Calculations on the reaction P2(g) → P2* (adsorption of a growth species) on bare InP(001)(2×4) mixed-dimer surface (2.77 nm² slab cell) with r2SCAN+rVV10 (remark: not checked against measurements; a bond of the slab itself opens) yield an E_ads (negative for exothermic adsorption) of -2.52 eV.
With RPBE ΔSCF on r2SCAN+rVV10 geometries, we obtain for a Br atom (in Br3Si; bonded to Si, and to Cu of the surface; one of 2 alike) of reacted SiBr4 (split into Br3Si (on Cu) and Br (on Cu)) on uncovered (111) face of copper (θ = 1.14 nm⁻²) (remark: its lab check passed, but had no case like this; other products may be lower) a Br 3d5/2 core-level binding energy relative to E_F (calibrated against one experimental peak) of 69.08 eV.
With ωB97M-V//ωB97X-D3(BJ), we obtain for gaseous ZrCl2(OSiH3) (name: dichloro(siloxo)zirconium) (remark: not checked against measurements) an adiabatic electron affinity of 1.18 eV.
Calculations on the gas-phase reaction P(OiPr)3 → P(OH)(OiPr)2 + propene with ωB97M-V//PBE0-D3(BJ) (remark: not checked against measurements) yield a reaction enthalpy change, ΔH_rxn (298 K) of 68.4 kJ/mol, a Gibbs free energy of reaction at 298 K and 1 bar of 11 kJ/mol, a Gibbs free energy of reaction at 500 K and 1 bar of -29 kJ/mol and a Gibbs free energy of reaction at 700 K and 1 bar of -70 kJ/mol.
With LC-ωPBE-D3(BJ)/SMD//B3LYP-D4, we obtain for the Si-N cleavage reaction in silicon nitride wet etching by aqueous H2PO4⁻ (model cluster Si(OH)3-NH2) (associative pathway, 3 additional explicit waters, etchant concentration 1 mol/L) (remark: this method missed its lab check) a ΔG of the reactant complex vs. separated reactants (25 °C) of 7.5 kJ/mol, a G_rel of the 1st TS (forming Si–O bond, 25 °C, zero at separated reactants) of 20.9 kJ/mol, a ΔG of the adduct intermediate with respect to the separate reactants at 25 °C of -38.5 kJ/mol, a relative free energy of TS2 at 25 °C (Si-N cleavage, separated reactants taken as zero) of -5.0 kJ/mol and a Gibbs energy ΔG of the post-reactive complex relative to the reactants at infinite separation (25 °C) of -54.4 kJ/mol.
With ωB97M-V//r2SCAN+rVV10, we obtain for SiH3(NiPr2) adsorbed on bare α-quartz SiO2(0001), closed by siloxane bridges (coverage 0.70 per nm², intact) (remark: not checked against measurements) an adsorbate binding energy E_b (more negative = stronger binding) of -0.51 eV.
With r2SCAN+rVV10, we obtain for (2,4-dimethylpentadienyl)(ethylcyclopentadienyl)ruthenium adsorbed on diamond(100)-(2×1), with one H on each dimer atom (molecular adsorbate, areal density 0.99 nm⁻²) a net Bader charge of the adsorbate of -0.01 e and a change in vacuum level on adsorption of -0.39 eV.
With ωB97M-V//ωB97X-D3(BJ), we obtain for the F⁻ + SiOF2 dissociation channel of isolated SiF3O⁻ (remark: not checked against measurements) a dissociation energy at 0 K of 5.26 eV.
Calculations on a threefold-coordinated Ga with a dangling bond, bonded to two As and one O, near the interface of Al2O3 on the cation-terminated In0.5Ga0.5As(001) surface (0.4 Å beneath interface 1 in In0.5Ga0.5As, upper cation-terminated (001) In0.5Ga0.5As–Al2O3 interface) with DFT-HSE06 (remark: one site in one model; one charge is only metastable; this method failed its lab check on Si and SiC) yield a trap energy E_T − E_V for the 0/-1 transition, with respect to the a-Al2O3 valence band of 3.31 eV and an E_CBM(a-Al2O3) − ε(0/-1) of 2.13 eV.
With r2SCAN+rVV10//rev-vdW-DF2, we obtain for the reaction CH2OH* → CH2* + OH* on Co/Si-terminated CoSi(100) (remark: the same calculation in rev-vdW-DF2 missed its lab check; the slab's lower magnetic state isn't used) an E_a from the adsorbed reactant of 0.20 eV.
With HSE06 on r2SCAN geometries, we obtain for an In atom (bonded to 5 O; 3.63 Å from the defect) at interstitial H (charge -1; as a hydroxyl; nearest metals Ga at 2.5 Å, Zn at 2.8 Å, In at 2.9 Å, Ga at 3.0 Å and Zn at 3.3 Å) in amorphous In-Ga-Zn oxide (In:Ga:Zn = 1:1:2) (remark: such values missed their lab check, which had only other elements; a learned potential made the glass; metals trap two of the electrons, and in HSE06 such forms are almost never as stable as charge +1; includes a lasting rearrangement of the glass) a QCC C_Q for In-115 of 389 MHz.
Calculations on an Y substitutional on Si (Y_Si) in 4H-CSi (4H polytype, charge 0, spin 1/2, on the quasi-cubic site of Si, about Cs symmetry, nucleus: C with 3 Si at 1.81 to 1.83 Å and 1 Y at 2.20 Å, 3.77 Å from the atom with the most spin, mean of 2 alike) with r2SCAN on HSE06 geometries (remark: in a test radical the isotropic part was over 25% off the all-electron value) yield an A_iso(¹³C) of 5.41 MHz and a ¹³C anisotropic hyperfine parameter b (A∥ = a + 2b) of 4.83 MHz.